Simulation summary

Q: What does r²SCAN+rVV10 give for the (10-10) BaAgBi surface (P63/mmc) (Ag (out of AgBi) termination above Bi (out of AgBi) and 2 Ba)?
A: The surface energy is 0.76 J/m².

Q: What does r²SCAN+rVV10 with HSE06 band edges give for a gallium antisite on the silver site in ordered AgGa0.5Al0.5Te2 (I-4) (Wyck. 2a, frac. coords. 0 0 0) (remark: further charges may be stable)?
A: The transition level above valence band (+2/0) is 0.66 eV and the transition level below conduction band (+2/0) is 0.98 eV.

Q: What does DFT-r2SCAN give for the (110) C15 LaPt2 surface (a half layer of Pt termination above LaPt)?
A: The work function is 3.59 eV.

Q: What does r²SCAN with HSE06 band edges give for a substitutional nickel impurity at the dysprosium site in DyPS4 (I41/acd) (Wyck. 8a, frac. coords. 0 0.25 0.38) (remark: 4f levels left out)?
A: The transition level above valence band (-1/-2) is 2.20 eV, the transition level below conduction band (-1/-2) is 1.01 eV, the transition level above valence band (-2/-3) is 3.19 eV and the transition level below conduction band (-2/-3) is 0.02 eV.

Task: estimate the DFT-HSE06 result for a vacancy on the magnesium sublattice in CaMgB14 (Imma).
Answer: transition level above valence band (+2/+1) 0.26 eV, transition level below conduction band (+2/+1) 1.52 eV, transition level above valence band (+1/0) 0.64 eV, transition level below conduction band (+1/0) 1.13 eV, transition level above valence band (0/-1) 0.83 eV and transition level below conduction band (0/-1) 0.94 eV

Q: What does DFT-r2SCAN give for the (01-18) surface of Ti4C3N (R-3m) (ending in Ti4C3N over Ti4C3N)?
A: The work function is 3.88 eV.

Q: What does r²SCAN with HSE06 band edges give for a substitutional lithium impurity at the cadmium site in Suzuki-type Na6CdCl8?
A: The transition level above valence band (+1/0) is 0.24 eV, the transition level below conduction band (+1/0) is 5.35 eV, the transition level above valence band (0/-1) is 0.90 eV and the transition level below conduction band (0/-1) is 4.70 eV.

Task: estimate the r²SCAN with HSE06 band edges result for interstitial nitrogen in Hf3O3N2 (Cm).
Answer: transition level above valence band (0/-1) 1.82 eV, transition level below conduction band (0/-1) 2.60 eV, transition level above valence band (-1/-3) 2.46 eV and transition level below conduction band (-1/-3) 1.97 eV

Task: estimate the DFT-r2SCAN result for the (0001) apatite-type Sr5(AsO4)3F surface (a half layer of Sr termination above 3 O).
Answer: surface energy 0.63 J/m²

Q: What does r²SCAN with HSE06 band edges give for a vacancy on the scandium sublattice in YScO2Se (P21/m)?
A: The zero phonon line (electron capture at charge -2) is 2.40 eV, the relaxation energy (electron capture at charge -2) is 0.66 eV, the mean phonon energy (electron capture at charge -2) is 43 meV, the lower bound on the Huang Rhys factor (electron capture at charge -2) is 15.3, the classical barrier to nonradiative capture (electron capture at charge -2) is 1.13 eV and the emission peak if radiative (electron capture at charge -2) is 1.73 eV.

Task: estimate the DFT-r2SCAN result for the (0001) TmAuIn surface (P-62m) (Au2In3 termination above Tm3Au).
Answer: work function 4.39 eV

Q: What does PBE0 give for F on O's site next to Ge on Ga's site in β-Ga2O3 (C2/m)?
A: The binding energy (positive if they attract) (F_O(+1) + Ge_Ga(+1) → F_O–Ge_Ga(+2)) is -0.86 eV.

Q: What does r²SCAN+rVV10 give for the (110) AgCr2Te4 surface (Fd-3m) (a half layer of Cr termination above Te)?
A: The outer atoms move out from slab middle (Cr) is -0.22 Å.

Q: What does r²SCAN with HSE06 band edges give for interstitial yttrium in tetragonal yttrium tantalate (I41/a) (defect formation energy minimized over growth conditions) (remark: further charges may be stable)?
A: The formation energy with Fermi level in mid gap is 3.32 eV.

Q: What does DFT-r2SCAN give for Ag3CrF7 (Cm)?
A: The volume is 13.5 Å³ per atom.

Task: estimate the DFT-r2SCAN result for a self-trapped hole in Sr3Sc2O6 (I4/mmm).
Answer: trapping energy 0.30 eV, level above valence band 1.14 eV and distortion energy 0.84 eV